DFT results

With transition-state theory on optB88-vdW//r2SCAN+rVV10, we obtain for H2 adsorbed on a full inhibitor layer of 1,3-dimethylimidazol-2-ylidene (bound by IMe → C5H7N2* + ½ H2; 3.8 per nm²) on clean Ru(0001) (1.57 nm² periodic slab model) (remark: r2SCAN+rVV10 missed its lab check on layers' densities and losses) a log10 of the first-order rate constant for molecular desorption in s⁻¹ at 150 °C of 12.4, a log10 of the first-order rate constant for molecular desorption in s⁻¹ at 250 °C of 12.4, a log10 of the first-order rate constant for molecular desorption in s⁻¹ at 350 °C of 12.3 and a log10 of the first-order rate constant for molecular desorption in s⁻¹ at 450 °C of 12.3.
Calculations on the reaction O-[C3H9Si]* + MoO2Cl2 → O-MoO2Cl* + [C3H9Si]Cl at a full inhibitor layer of (dimethylamino)trimethylsilane (bound by SiMe3(NMe2) + H* → SiC3H9* + C2H7N; 3.1 per nm²) on m-HfO2(-111) with surface hydroxyls present as bridging OH (2.3 nm⁻²) and terminal OH (2.3 nm⁻²) (1.31 nm² periodic slab model) with r2SCAN+rVV10 (remark: an unconfirmed saddle) yield an atoms-in-molecules (AIM) charge of the reacting O atom at the transition state of -1.24 e, an atoms-in-molecules (AIM) charge of the reacting Si atom at the transition state of 2.96 e, an atoms-in-molecules (AIM) charge of the reacting Mo atom at the transition state of 2.59 e and an atoms-in-molecules (AIM) charge of the reacting Cl atom at the transition state of -0.65 e.
With transition-state theory on HSE06-D3(BJ)//r2SCAN+rVV10, we obtain for the reaction O-[C3H9Si]* + AlHMe2 → O-AlHMe* + [C3H9Si]Me (AlHMe2 = hydridodimethylaluminium) at a full inhibitor layer of (dimethylamino)trimethylsilane (bound by SiMe3(NMe2) + H* → SiC3H9* + C2H7N; 2.8 per nm²) on amorphous SiO2 with 4.1 OH/nm² (10 Pa gas pressure, 1.45 nm² cell) (remark: not checked against measurements; one patch of a glass that a learned potential made; the slab has a lower form; with estimated vibrations) a log10 of net reaction events per site per second at 150 °C, disregarding competing reactions of -9.6, a log10 of net reaction events per site per second at 250 °C, disregarding competing reactions of -8.2 and a log10 of net reaction events per site per second at 350 °C, disregarding competing reactions of -7.2.
With transition-state theory on rev-vdW-DF2//r2SCAN+rVV10, we obtain for the reaction MoO2Cl2 → MoO2Cl* + Cl* at a full inhibitor layer of aniline (bound by aniline → C6H6N* + ½ H2; 2.7 per nm²), less one molecule per cell, on clean W(110) (10 Pa gas pressure, 1.48 nm² cell) (remark: not checked against measurements; with estimated vibrations) a log k (base 10, k in s⁻¹) for the surface reaction from the adsorbed state at 400 °C of 9.9.
Calculations on an inhibitor layer of (dimethylamino)dimethyl(octyl)silane (bound by SiMe2(nOct)(NMe2) → SiC12H28N* + ½ H2) on clean TiN(100) (1.78 nm² periodic slab model) with optB88-vdW//r2SCAN+rVV10 (remark: r2SCAN+rVV10 missed its lab check on layers' densities and losses; this layer may not form) yield a reaction energy per added molecule from 0 to 0.6 per nm² of -1.23 eV.
With transition-state theory on HSE06-D3(BJ)//r2SCAN+rVV10, we obtain for the reaction O-[C3H9Si]* + MoO2Cl2 → O-MoOCl2(O[C3H9Si])* at a full inhibitor layer of (dimethylamino)trimethylsilane (bound by SiMe3(NMe2) + H* → SiC3H9* + C2H7N; 3.3 per nm²), less one molecule per cell, on Si0.5Ge0.5(100), with OH on each dimer's Si and H on its Ge, on alternate sides of the row (1.22 nm² cell, gas at 10 Pa) (remark: not checked against measurements; one random arrangement of the alloy; with estimated vibrations) a log k (base 10, k in s⁻¹) for the surface reaction from the adsorbed state at 400 °C of -1.3.
With optB88-vdW//r2SCAN+rVV10, we obtain for the reaction Ru(PhEt)(Et-chd) → Ru(Et-chd)* + PhEt* (Ru(PhEt)(Et-chd) = (1-ethyl-1,4-cyclohexadiene)(ethylbenzene)ruthenium) at a full inhibitor layer of acetylacetone (enol) (bound by Hacac → C5H7O2* + ½ H2; 2.7 per nm²), less one molecule per cell, on clean Cu(111) (1.48 nm² periodic slab model) (remark: not checked against measurements; from a constrained structure, not a true saddle; the inhibitors move aside, over an unknown barrier) an apparent activation energy relative to the separated reactants of -0.98 eV, a reaction barrier from the adsorbed state of 0.40 eV and a transition-state energy difference between the inhibited and uninhibited surfaces (inhibited − uninhibited, each at its best site) of -0.65 eV.
With optB88-vdW//r2SCAN+rVV10, we obtain for the reaction Hf(NMe2)4 → C8H23HfN4* + H* (by C-H scission; Hf(NMe2)4 = tetrakis(dimethylamido)hafnium) at a full inhibitor layer of butylphosphonic acid (bound by BuPO3H2 → PC4H10O3* + ½ H2; 4.8 per nm²), less one molecule per cell, on clean Pt(111) (1.67 nm² periodic slab model) (remark: not checked against measurements; the reference layer relaxed to a lower form) an apparent activation energy relative to the separated reactants of 0.65 eV, a reaction barrier from the adsorbed state of 2.17 eV and a transition-state energy difference between the inhibited and uninhibited surfaces (inhibited − uninhibited, each at its best site) of 3.56 eV.
With transition-state theory on HSE06-D3(BJ)//r2SCAN+rVV10, we obtain for the reaction O-[C3H9Si]* + WOCl4 → O-WCl4(O[C3H9Si])* at a full inhibitor layer of (dimethylamino)trimethylsilane (bound by SiMe3(NMe2) + H* → SiC3H9* + C2H7N; 2.7 per nm²) on amorphous Al2O3 with 7.2 OH/nm² (10 Pa gas pressure, 1.11 nm² cell) (remark: not checked against measurements; one patch of a glass that a learned potential made; the slab has a lower form; with estimated vibrations) a log k (base 10, k in s⁻¹) for the surface reaction from the adsorbed state at 400 °C of -0.9.
Calculations on the reaction MoO2Cl2 → MoO2Cl* + Cl* at a full inhibitor layer of (dimethylamino)trimethylsilane (bound by SiMe3(NMe2) → SiC3H9* + C2H6N*; 1.1 per nm²), less one molecule per cell, on Mo(110) surface covered by half a monolayer of oxygen on triply coordinated sites in a (2×1) pattern (1.82 nm² periodic slab model) with r2SCAN+rVV10 (remark: not checked against measurements) yield a reaction energy from the separated reactants to the adsorbed products of -2.56 eV.
With transition-state theory on optB88-vdW//r2SCAN+rVV10, we obtain for tricarbonyl(trimethylenemethane)ruthenium adsorbed on Si(100)-(2×1), with one NH2 and one H on each dimer, and every NH2 on the same side of the row (1.18 nm² cell) (remark: not checked against measurements) a log10 of the first-order rate constant for molecular desorption in s⁻¹ at 150 °C of 10.8, a log10 of the first-order rate constant for molecular desorption in s⁻¹ at 250 °C of 12.0 and a log10 of the first-order rate constant for molecular desorption in s⁻¹ at 350 °C of 12.8.
With ωB97M-V//r2SCAN+rVV10, we obtain for the reaction O-H* + RuO4 → O-RuO3(OH)* on rutile SnO2(110), hydroxylated (terminal OH: 4.7 nm⁻², bridging OH: 4.7 nm⁻²) (1.29 nm² periodic slab model) (remark: r2SCAN+rVV10 missed its lab check on barriers; its electronic state is in doubt; sensitive to the slab's thickness) a reaction barrier from the adsorbed state of 1.19 eV and an apparent activation energy relative to the separated reactants of 0.74 eV.
Calculations on the reaction Mo(cht)(CO)3 → C10H7MoO3* + H* (by C-H scission, on the surface's metal atoms; Mo(cht)(CO)3 = tricarbonyl(cycloheptatriene)molybdenum) on bare cubic-phase TaN(100) with a distortion (10 Pa gas pressure, 1.54 nm² cell) with transition-state theory on r2SCAN+rVV10 (remark: this method missed its lab check on sticking probabilities; a structure isn't fully relaxed; assumes that the H is carried off; its electronic state is in doubt; the adsorbed molecule has a nearly broken bond; the ideal slab's distortion is peculiar to this cell) yield a log10 of net reaction events per site per second at 150 °C, disregarding competing reactions of 3.4, a log10 of net reaction events per site per second at 250 °C, disregarding competing reactions of 4.1, a log10 of net reaction events per site per second at 350 °C, disregarding competing reactions of 4.1 and a log10 of net reaction events per site per second at 450 °C, disregarding competing reactions of 4.1.
With r2SCAN+rVV10, we obtain for the reaction Si-H* + HfCp(NMe2)3 → Si-Hf(C5H5)(NMe2)2* + HNMe2 (HfCp(NMe2)3 = (cyclopentadienyl)tris(dimethylamido)hafnium) on (0001) surface of β-Si3N4 bearing 6.0 Si-H bonds and 6.0 NH groups per square nanometer (1.50 nm² periodic slab model) (remark: not checked against measurements; the gaseous product is hardly bound there) a reaction energy from the separated reactants to the adsorbed products of 0.87 eV.